| Crystal | Functional | Remark | Electron Schottky barrier [eV] | Hole Schottky barrier [eV] |
|---|---|---|---|---|
| RuZn3/SiGe (001) Schottky contact | r²SCAN with HSE06 band edges | this method failed its lab check | 0.39 | 0.65 |
| NiP/3C-SiC (110) Schottky contact | r²SCAN with HSE06 band edges | this method failed its lab check | 0.35 | 1.87 |
| Ni2Ge/3C-SiC (110) Schottky contact | r²SCAN with HSE06 band edges | this method failed its lab check | 0.62 | 1.61 |
| Zr2Ga/AlGaN2 (0001) Schottky contact | r²SCAN with HSE06 band edges | this method failed its lab check | 0.57 | 3.61 |